At the rev-vdW-DF2 level, the reaction Rh(CH3C(O)CHC(CH2)O)(acac)2* → Rh(acac)2* + CH3C(O)CHC(CH2)O* on Rh(100) (acac: acetylacetonate) (remark: close to its periodic image, so may depend on the cell's size; the barrier may be too low, as DFT didn't follow the whole path) shows a length of the breaking Rh-O bond in the transition state of 2.85 Å, a magnitude of the TS imaginary frequency with the slab atoms held fixed of 52 cm⁻¹, a net QTAIM charge on the adsorbate in the transition state of -1.67 e and a zero-point vibrational energy correction to the forward reaction barrier of -0.07 eV.